compound; symmetry; method; remark; lowest zone-center optical phonon frequency (negative if imaginary) [cm-1]
Ba3Ti2O7; Imm2, no. 44; MACE-MPA-0 (machine-learned potential); -; -149.1
K3GaH2F4; C2/m, no. 12; PET-MAD-S 1.6 (machine-learned potential); -; 40.99
Co3Ni7; Amm2, no. 38; EAM (force field); -; 116.7
Fe5MnPt6; Immm; SevenNet-l3i5 (machine-learned potential); not the ground state; -47.87
La2GaTe; R-3m, no. 166; PET-MAD-S 1.6 (machine-learned potential); -; 83.65
Zr4NiGaN2; P-6m2, no. 187; PET-OMat-S (machine-learned potential); -; 63.46
Rb2LiMnH6; P-3m1, no. 164; DFT-PBEsol; -; 58.96
Co4Ni3Ag; P-4m2, no. 115; EAM (force field); -; 110.5
LaAu2ScO4; C2/m; SevenNet-l3i5 (machine-learned potential); -; 61.00
CsClF; I4/mmm; PBEsol+D3; -; 36.76
Ru7Ir3; P-6m2; PET-OMat-S (machine-learned potential); -; 47.60
CdMnAu2; Fm-3m, no. 225; SevenNet-l3i5 (machine-learned potential); -; 69.99
ScTaN2O; P4mm; SevenNet-l3i5+D3(BJ) (machine-learned potential); -; 83.00
Bi2S2Te; Immm; DFT-PBEsol; -; -29.55
In5Ga2Sb7; R3m, no. 160; MACE-MPA-0 (machine-learned potential); -; 19.89
Y2NiGe3; P6/mmm; PET-OMat-S (machine-learned potential); -; 62.51
RbInBiH; R3m, no. 160; DFT-PBEsol; -; 55.95
AuGaBrI3; P1; PET-OMat-S+D3(BJ) (machine-learned potential); -; 30.02
HgCd4Se2Te3; R3m; Stillinger-Weber (force field); -; 29.57
YIrInGa4; P4/mmm, no. 123; SevenNet-l3i5 (machine-learned potential); -; 52.32
CoNi5; P4/mmm; DFT-PBEsol; -; 115.8
MgHg2ZnS4; R3m, no. 160; DFT-PBEsol; -; 21.78
Ag8Cu; C2/m, no. 12; EAM (force field); -; 48.69
BaNi2Ge; P6_3/mmc, no. 194; SevenNet-l3i5 (machine-learned potential); -; 35.48